Computed values

the HfI4 + Si(OCH3)(OSiH3)3 → Hf(CH3O)I3 + SiI(OSiH3)3 transition state (gas phase) (singlet path; second reactant: a molecular model of a methoxy group; surface modeled: silica) was studied in ωB97X-D3(BJ) (remark: another of the model's groups binds in the highest saddle, which may lie too low), where its magnitude of the imaginary frequency equals 73 cm-1, its Hf-O distance (additional bond between the two reactants) equals 2.26 Å, its Hf-O Mayer bond order (additional bond between the two reactants) equals 0.36 and its total Hirshfeld charge on the first reactant's atoms equals -0.05 e. the TS for the homogeneous vapor-phase exchange of ligands that converts InCl3 and Al(C2H5)3 into In(C2H5)Cl2 and Al(C2H5)2Cl (singlet path) was studied in ωB97X-D3(BJ), where its magnitude of the imaginary frequency equals 34 cm-1 and its total Hirshfeld charge on the first reactant's atoms equals -0.18 e. the NH3 + cyclo-(OSiH2OSiH2OSiH2OSiH2) → NH2SiH2OSiH2OSiH2OSiH2OH transition state (gas phase) (singlet path; second reactant: a molecular model of a siloxane ring of four Si; surface modeled: silica) was studied in ωB97X-D3(BJ), where its magnitude of the imaginary frequency equals 249 cm-1 and its total Hirshfeld charge on the first reactant's atoms equals 0.33 e. the transition state of the gas-phase silylation AlCl3 + Si2H6 → Al(SiH3)Cl2 + SiH3Cl (singlet path) was studied in ωB97X-D3(BJ), where its magnitude of the imaginary frequency equals 313 cm-1 and its total Hirshfeld charge on the first reactant's atoms equals -0.22 e. Within ωB97X-D3(BJ), the transition state for conversion of IrF6 and N2H4 into Ir(NH2NH)F5 and HF by homogeneous vapor-phase protonolysis (doublet path, step 1 of 2) (remark: spin-contaminated) is found to have a magnitude of the imaginary frequency of 725 cm-1, a total Hirshfeld charge on the first reactant's atoms of -0.65 e and a net spin population on the first reactant's atoms of 1.50. Within ωB97X-D3(BJ), the TS of the addition reaction MoOCl3(g) + SiH4(g) → Mo(SiH3)(OH)Cl3(g) (doublet path) is found to have a magnitude of the imaginary frequency of 1477 cm-1, a Mo-H distance (additional bond between the two reactants) of 1.86 Å, a Mo-H Mayer bond order (additional bond between the two reactants) of 0.22, a total Hirshfeld charge on the first reactant's atoms of -0.12 e and a net spin population on the first reactant's atoms of 1.01. the transition state of the gas-phase oxidative addition Ru(cod)(CO)2 + H2 → RuH2(cod)(CO)2 (singlet path, step 2 of 2; cod: 1,5-cyclooctadiene) was studied in ωB97X-D3(BJ), where its magnitude of the imaginary frequency equals 459 cm-1 and its total Hirshfeld charge on the first reactant's atoms equals 0.06 e. Within ωB97X-D3(BJ), the transition state of the gas-phase protolysis MoOCl4 + (CH3)2NNH2 → MoO(CH3N(CH3)NH)Cl3 + HCl (singlet path) is found to have a magnitude of the imaginary frequency of 989 cm-1 and a total Hirshfeld charge on the first reactant's atoms of -0.42 e. the transition state for conversion of SiH2Cl2 and HN(CH3)2 into SiHCl2N(CH3)2 and H2 by homogeneous vapor-phase protonolysis (singlet path) was studied in ωB97X-D3(BJ), where its magnitude of the imaginary frequency equals 1498 cm-1, its Si-H distance (additional bond between the two reactants) equals 1.88 Å, its Si-H Mayer bond order (additional bond between the two reactants) equals 0.20 and its total Hirshfeld charge on the first reactant's atoms equals -0.18 e. Within ωB97X-D3(BJ), the transition state for the gas-phase reaction of Si(CH3)3(OCH3) with Si(OH)2(OSiH3)2 to give Si(CH3)3(OSi(OH)(OSiH3)2) and CH3OH (singlet path; second reactant: a molecular model of a geminal silanol; surface modeled: silica) is found to have a magnitude of the imaginary frequency of 218 cm-1 and a total Hirshfeld charge on the first reactant's atoms of 0.19 e. Within ωB97X-D3(BJ), the transition state for conversion of SiH2Cl2 and (CH3)2NNH2 into SiH2ClNHN(CH3)2 and HCl by homogeneous vapor-phase protonolysis (singlet path) is found to have a magnitude of the imaginary frequency of 126 cm-1 and a total Hirshfeld charge on the first reactant's atoms of -0.27 e. Within ωB97X-D3(BJ), the gas-phase silyl-transfer TS leading from the reactants Co(CH2CHCH2)(CO)3 and Si2H6 to the products Co(SiH3)(CO)3 and SiH3CH2CHCH2 (singlet path) is found to have a magnitude of the imaginary frequency of 272 cm-1, a Co-Si distance (additional bond between the two reactants) of 2.42 Å, a Co-Si Mayer bond order (additional bond between the two reactants) of 0.46, a C-Si distance (additional bond between the two reactants) of 2.61 Å, a C-Si Mayer bond order (additional bond between the two reactants) of 0.14 and a total Hirshfeld charge on the first reactant's atoms of 0.03 e.